| crystal | symmetry | case | method | result |
|---|---|---|---|---|
| GeSi₇ | Pm | - | GFN1-xTB (tight binding) | shear modulus (Hill average) 43.15 GPa; Young's modulus (Hill average) 110.1 GPa; Poisson's ratio (Hill average) 0.276; Vickers hardness (empirical estimate) 6.515 GPa; longitudinal speed of sound in a polycrystal 7.460 km/s |
| HfMoN | I-4m2 | - | PET-OMAD-S (machine-learned potential) | shear modulus (Hill average) 97.64 GPa; Young's modulus (Hill average) 254.7 GPa; elastic constant C11 397.6 GPa; elastic constant C12 118.5 GPa; elastic constant C13 175.2 GPa; elastic constant C33 245.7 GPa |
| In₂GaP₃ | I4̄m2 | - | PET-OMat-S+D3(BJ) (machine-learned potential) | shear modulus (Hill average) 35.33 GPa; Young's modulus (Hill average) 90.67 GPa; elastic constant C11 124.2 GPa; elastic constant C12 30.19 GPa; elastic constant C13 54.38 GPa; elastic constant C33 101.3 GPa |
| TaZr2W4Al | P4/mmm | - | MACE-MPA-0 (machine-learned potential) | shear modulus (Hill average) 41.69 GPa; Young's modulus (Hill average) 116.3 GPa; elastic constant C11 255.7 GPa; elastic constant C12 145.4 GPa; elastic constant C13 160.3 GPa; elastic constant C33 220.7 GPa |
| PbGeSi₄N₈ | R3m | - | PET-OMAD-S (machine-learned potential) | shear modulus (Hill average) 152.9 GPa; Young's modulus (Hill average) 378.6 GPa; elastic constant C11 470.8 GPa; elastic constant C12 168.4 GPa; elastic constant C13 102.3 GPa; elastic constant C33 486.2 GPa |
| Co2PtPd3Ni6 | Pmm2 | - | EAM (force field) | shear modulus (Hill average) 56.66 GPa; Young's modulus (Hill average) 153.6 GPa; Poisson's ratio (Hill average) 0.355; longitudinal speed of sound in a polycrystal 4.777 km/s; transverse speed of sound in a polycrystal 2.262 km/s; elastic Debye temperature 328.2 K |
| BaLaTi₂O₆ | Fm3̄m | - | SevenNet-0 (machine-learned potential) | shear modulus (Hill average) 74.26 GPa; Young's modulus (Hill average) 192.8 GPa; elastic constant C11 256.8 GPa; elastic constant C12 110.1 GPa; elastic constant C44 74.87 GPa; Poisson's ratio (Hill average) 0.298 |
| ZrTi₂W₃N₆ | P3m1 | - | PET-OMAD-S (machine-learned potential) | shear modulus (Hill average) 195.8 GPa; Young's modulus (Hill average) 485.1 GPa; elastic constant C11 514.7 GPa; elastic constant C12 164.8 GPa; elastic constant C13 202.8 GPa; elastic constant C33 641.7 GPa |
| silver cobaltite (AgCoO₂) | R3̄m | on the lattice of NaCoO2 | PBEsol | shear modulus (Hill average) 28.27 GPa; Young's modulus (Hill average) 82.12 GPa; elastic constant C11 385.1 GPa; elastic constant C12 208.8 GPa; elastic constant C13 269.1 GPa |
| CoPtB | Ima2 | - | MACE-MPA-0 (machine-learned potential) | shear modulus (Hill average) 51.90 GPa; Young's modulus (Hill average) 145.8 GPa; Poisson's ratio (Hill average) 0.405; longitudinal speed of sound in a polycrystal 4.841 km/s; transverse speed of sound in a polycrystal 1.935 km/s; elastic Debye temperature 297.3 K |
| NbCl₂I₂ | Immm | - | PET-OMat-S+D3(BJ) (machine-learned potential) | shear modulus (Hill average) 10.74 GPa; Young's modulus (Hill average) 26.50 GPa; highest zone-centre vibration of the computed cell 358.4 cm⁻¹; Poisson's ratio (Hill average) 0.234 |
| Hg₅S₃Te₂ | I4̄m2 | - | PET-OMat-S (machine-learned potential) | shear modulus (Hill average) 14.33 GPa; Young's modulus (Hill average) 38.61 GPa; elastic constant C11 68.53 GPa; elastic constant C12 23.20 GPa; elastic constant C13 36.68 GPa; elastic constant C33 49.54 GPa |
| NaLiBi₂O₆ | R3 | - | MACE-MPA-0 (machine-learned potential) | shear modulus (Hill average) 49.55 GPa; Young's modulus (Hill average) 125.0 GPa; elastic constant C11 149.1 GPa; elastic constant C12 53.05 GPa; elastic constant C13 58.69 GPa; elastic constant C33 146.2 GPa |
| YLu₂F₉ | P3̄m1 | - | PBEsol | shear modulus (Hill average) 45.04 GPa; Young's modulus (Hill average) 115.7 GPa; elastic constant C11 166.7 GPa; elastic constant C12 50.20 GPa; elastic constant C13 19.22 GPa; elastic constant C33 312.7 GPa |
| BaCaPd₄Sb₄ | I4/mmm | - | PET-OMAD-S (machine-learned potential) | shear modulus (Hill average) 25.03 GPa; Young's modulus (Hill average) 67.18 GPa; elastic constant C11 101.2 GPa; elastic constant C12 52.92 GPa; elastic constant C13 51.55 GPa; elastic constant C33 125.4 GPa |
| FePtNi2 | Pmm2 | - | EAM (force field) | shear modulus (Hill average) 55.08 GPa; Young's modulus (Hill average) 150.0 GPa; Poisson's ratio (Hill average) 0.362; longitudinal speed of sound in a polycrystal 4.409 km/s; transverse speed of sound in a polycrystal 2.052 km/s; elastic Debye temperature 303.1 K |
| Fe₅CoPtNi | P4/mmm | - | MACE-MPA-0 (machine-learned potential) | shear modulus (Hill average) 59.38 GPa; Young's modulus (Hill average) 159.6 GPa; elastic constant C11 210.6 GPa; elastic constant C12 124.1 GPa; elastic constant C13 165.5 GPa; elastic constant C33 224.6 GPa |
| HgInGaSe₄ | Aem2 | - | PET-OMat-S (machine-learned potential) | shear modulus (Hill average) 14.57 GPa; Young's modulus (Hill average) 37.05 GPa |
| WRhCo2 | P4/mmm | - | PET-OMat-S (machine-learned potential) | shear modulus (Hill average) 135.6 GPa; Young's modulus (Hill average) 345.3 GPa; elastic constant C11 386.4 GPa; elastic constant C12 212.5 GPa; elastic constant C13 180.7 GPa; elastic constant C33 368.8 GPa |
| La₂RuCuSb₄ | P4̄m2 | - | PET-OMat-S (machine-learned potential) | shear modulus (Hill average) 19.67 GPa; Young's modulus (Hill average) 53.56 GPa; elastic constant C11 101.2 GPa; elastic constant C12 41.91 GPa; elastic constant C13 52.56 GPa; elastic constant C33 82.99 GPa |
| Pd₂LiBi | Fm3̄m | - | PET-OMAD-S (machine-learned potential) | shear modulus (Hill average) 13.89 GPa; Young's modulus (Hill average) 39.79 GPa; elastic constant C11 102.0 GPa; elastic constant C12 96.67 GPa; elastic constant C44 34.62 GPa; Poisson's ratio (Hill average) 0.433 |
| YSc₄N₅ | I4/m | - | PET-OMat-S (machine-learned potential) | shear modulus (Hill average) 141.1 GPa; Young's modulus (Hill average) 336.9 GPa; elastic constant C11 366.6 GPa; elastic constant C12 89.42 GPa; elastic constant C13 96.34 GPa; elastic constant C33 352.9 GPa |
| In₃BP₄ | P4̄3m | - | PET-OMat-S (machine-learned potential) | shear modulus (Hill average) 39.47 GPa; Young's modulus (Hill average) 100.5 GPa; elastic constant C11 111.1 GPa; elastic constant C12 55.28 GPa; elastic constant C44 49.80 GPa; Poisson's ratio (Hill average) 0.273 |
| SiSn | P63mc | - | LDA | shear modulus (Hill average) 40.25 GPa; Young's modulus (Hill average) 100.2 GPa; elastic constant C11 125.7 GPa; elastic constant C12 40.84 GPa; elastic constant C13 28.21 GPa; elastic constant C33 144.5 GPa |